Relaxed structures from a DFT study of Zr on Al's site next to Zr on Al's site in AlN (P63mc)

They can include metastable forms, forms that only their symmetry keeps from distorting, and reference structures, such as a clean host or a free molecule. Many lattices were held, and may come from another functional. Learned potentials proposed many of the starting structures, and made any amorphous part.

A supercell with the defect (78 Al, 80 N and 2 Zr atoms, charge -2), relaxed in r2SCAN:
160
Lattice="-12.4285 0 0 6.2142 -5.3817 9.9579 -1.5536 13.4542 0" pbc="T T T"
Al -6.204 1.797 -0.001
Al -3.118 1.803 -0.001
Al -7.744 4.508 0.008
Al -1.572 4.514 0.003
Al -9.302 7.146 0.006
Al -12.431 7.175 0
Al -10.827 9.819 0.023
Al -1.603 9.821 0.018
Al -7.766 9.874 0.001
Al -9.304 12.58 0.049
Al -6.214 12.57 0.014
Al -3.124 12.584 0.047
N -9.06 1.961 1.848
N -0.26 1.963 1.849
N -7.747 -0.902 1.946
N -4.661 -0.896 1.915
N -1.574 -0.898 1.945
Zr -10.875 0.791 1.945
N -6.169 1.792 1.897
N -3.153 1.798 1.899
N -10.876 4.485 1.9
N -7.726 4.538 1.91
N -4.664 4.487 1.901
N -1.589 4.543 1.901
N -9.299 7.145 1.91
N -6.202 7.189 1.9
N -3.14 7.159 1.903
N -0.002 7.171 1.899
N -10.822 9.775 1.909
N -1.607 9.775 1.906
N -7.757 9.859 1.91
N -4.671 9.869 1.907
N -12.428 12.148 1.986
Al -7.719 0.911 2.505
Al -4.66 0.894 2.503
Al -1.603 0.915 2.505
Al -9.284 3.641 2.498
Al -6.212 3.579 2.483
Al -3.106 3.59 2.482
Al -0.04 3.642 2.502
Al -10.876 6.275 2.481
Al -7.737 6.294 2.511
Al -4.675 6.268 2.503
Al -1.569 6.304 2.489
Al -9.291 8.93 2.498
Al -3.142 8.937 2.496
Al -6.209 8.969 2.5
Al 0 8.973 2.483
Al -10.83 11.564 2.52
Al -1.599 11.565 2.518
Al -7.757 11.656 2.504
Al -4.671 11.66 2.504
N -9.288 -1.829 4.42
N -6.204 -1.796 4.398
N -3.118 -1.795 4.397
N -0.036 -1.829 4.418
N -7.753 0.896 4.402
N -4.661 0.897 4.404
N -1.568 0.897 4.401
N 1.551 0.878 4.409
N -9.32 3.605 4.396
N -6.212 3.579 4.383
N -3.104 3.587 4.387
N -0.005 3.608 4.403
N -7.749 6.285 4.421
N -4.675 6.276 4.415
N -1.556 6.282 4.387
N 1.551 6.278 4.38
N -9.311 8.954 4.39
N -6.212 8.961 4.409
N -3.119 8.956 4.389
N -0.001 8.962 4.386
Al 1.552 -0.902 4.91
Al -9.348 1.776 4.935
Al 0.024 1.779 4.938
Al -7.767 -0.898 4.981
Al -4.661 -0.897 4.99
Al -1.555 -0.897 4.98
Al -6.214 1.791 4.993
Al -3.106 1.794 4.988
Al -7.763 4.472 4.977
Al -4.662 4.469 4.973
Al -1.556 4.489 4.987
Al 1.553 4.487 4.984
Al -9.327 7.168 4.973
Al -6.211 7.184 5.047
Al -3.104 7.171 4.976
Al 0 7.173 4.979
Al -7.773 9.869 4.978
Al -4.654 9.872 4.979
Al -1.557 9.851 4.984
Al 1.556 9.851 4.984
N -6.239 -3.567 6.855
N -3.08 -3.567 6.856
N 0.008 -3.598 6.872
N 3.1 -3.595 6.874
N -7.775 -0.885 6.875
N -4.66 -0.894 6.881
N -1.545 -0.888 6.874
N 1.552 -0.914 6.857
N -6.21 1.794 6.891
N -3.107 1.788 6.883
N -0.004 1.805 6.865
N 3.107 1.795 6.859
N -7.767 4.459 6.861
N -4.657 4.456 6.858
N -1.559 4.491 6.888
N 1.554 4.494 6.886
N -9.342 7.176 6.85
N -3.088 7.175 6.851
N 0 7.173 6.876
N -6.212 7.195 6.998
Al 1.55 0.886 7.421
Al -6.227 -1.775 7.472
Al -3.093 -1.775 7.474
Al 0.006 -1.798 7.453
Al 3.101 -1.794 7.453
Al -7.779 0.905 7.463
Al -4.659 0.895 7.482
Al -1.541 0.901 7.462
Al -6.214 3.59 7.48
Al -3.101 3.575 7.481
Al 0 3.588 7.466
Al 3.099 3.572 7.466
Al -7.83 6.238 7.457
Al -4.597 6.236 7.459
Al -1.55 6.286 7.492
Al 1.55 6.286 7.491
Al -3.097 8.964 7.455
Al 0.001 8.966 7.471
Al 3.098 8.965 7.454
Al -6.213 9.079 7.48
N -1.509 -4.485 9.327
N 4.615 -4.482 9.327
N -4.661 -4.115 9.311
N -6.257 -1.722 9.346
N 1.542 0.886 9.345
N -4.405 6.135 9.305
N 4.408 6.139 9.303
N 1.554 -4.48 9.365
N 0.006 -1.794 9.364
N 3.1 -1.785 9.364
N -3.064 -1.722 9.35
N -4.659 0.897 9.379
N -1.529 0.906 9.362
N 4.646 0.921 9.364
N -3.073 3.536 9.371
N 3.069 3.545 9.362
N -6.213 3.596 9.379
N 0.003 3.595 9.368
N -1.523 6.29 9.387
N 1.525 6.295 9.386
Zr -6.213 7.195 9.727
Al 0.01 1.804 9.95
Al -6.302 -3.531 9.952
Al -3.019 -3.533 9.951
Al -4.662 -0.922 9.952
Al 1.549 -0.895 9.952
Al 3.081 1.778 9.954
Al 1.553 4.5 9.955
